DFT results

1. clean Si(111)-2×2 with adatoms, band of the antisymmetric Ge-H stretch of GeH3 bonded to Si (2 modes per cell) at the reacting site after the step GeH4(g) → GeH3* + H* (at an adatom and the nearest rest atom (bare Si and bare Si)), 1.5 nm² cell: DFT-PBEsol (remark: not checked against measurements; the product may have lower forms) IR band intensity per simulation cell (electric field along the surface normal) 1.1 km/mol
2. SiO2(101) (α-cristobalite, 4.9 single silanols/nm²), band of the bend of OH bonded to Si (the higher in wavenumber of 2 such; one mode per cell) at the reacting site after the step O-SiH3* + H2O → O-SiH2(OH)* + H2 (earlier: SiH3(NiPr2) binds at O-H and loses NiPr2 as HNiPr2), 1.6 nm² cell: r2SCAN+rVV10 (remark: not checked against measurements; the product may have lower forms) IR band intensity per simulation cell (electric field along the surface normal) 0.6 km/mol
3. β-Si3N4(0001) with 6.0 NH2/nm² and 6.0 NH/nm², band of the bend of NH bonded to two Si (mixed with the antisymmetric Si-N stretch of NH bonded to two Si; one mode per cell) at the reacting site after the step N-H* + Hf(NEtMe)4 → N-Hf(NEtMe)3* + HNEtMe, 1.5 nm² cell: rev-vdW-DF2 (remark: not checked against measurements; the product may have lower forms) IR band intensity per simulation cell (electric field along the surface normal) 18 km/mol
4. a-Al2O3 with 7.2 surface OH sites per nm², band of the O-H stretch of OH bonded to two Al (the 3rd highest in wavenumber of 3 such; one mode per cell), 1.1 nm² cell: r2SCAN+rVV10 (remark: not checked against measurements; one small patch, and a learned potential made the glass) IR band intensity per simulation cell (electric field along the surface normal) 72 km/mol
5. OH-covered monoclinic HfO2(-111) (2.3 terminal OH nm⁻², 2.3 bridging OH nm⁻², 2.3 H2O nm⁻²), band of the O-H stretch of hydrogen-bonded OH2 bonded to Hf (3 modes per cell), 1.3 nm² cell: rev-vdW-DF2 (remark: not checked against measurements) IR band intensity per simulation cell (electric field along the surface normal) 15 km/mol
6. 2×1-reconstructed (100) face of germanium with each row consisting of identically oriented OH–Ge–Ge–H dimers, band of the antisymmetric C-H stretch of CH3 bonded to N (the 2nd highest in wavenumber of 3 such; one mode per cell) at the reacting site after the step O-H* + Hf(NEtMe)4 → O-Hf(NEtMe)3* + HNEtMe, 1.3 nm² cell: DFT-PBEsol (remark: not checked against measurements; the product may have lower forms) IR band intensity per simulation cell (electric field along the surface normal) 22 km/mol
7. AlN(10-10) surface with each top-layer Al capped by one NH2 and each top-layer N by one H, band of the bend of NH bonded to Al and Hf (mixed with the symmetric N-C stretch of CH3 bonded to N; the higher in wavenumber of 2 such; one mode per cell) at the reacting site after the step N-H* + Hf(NMe2)4 → N-Hf(NMe2)3* + HNMe2, 0.9 nm² cell: DFT-PBEsol (remark: not checked against measurements; the product may have lower forms) IR band intensity per simulation cell (electric field along the surface normal) 88 km/mol
8. H-covered 3C-SiC(001)-2×1, band of the bend of SiH bonded to two C and Si (the lower in wavenumber of 2 such; one mode per cell) at the reacting site before the step CH3(g) + H* → CH4(g) (at a surface Si atom), 1.5 nm² cell: r2SCAN+rVV10 (remark: not checked against measurements; less sure, as it couples to atoms that were held) IR band intensity per simulation cell (electric field along the surface normal) 0.0 km/mol
9. bare (0001)-oriented Ru, band of the rock of CH3 bonded to N (the 3rd highest in wavenumber of 3 such; 2 modes per cell) at the reacting site before the step NMe2* + H* → HNMe2 (earlier: HNMe2 dissociates at a bond to H), 1.0 nm² cell: DFT-PBEsol (remark: not checked against measurements) IR band intensity per simulation cell (electric field along the surface normal) 0.1 km/mol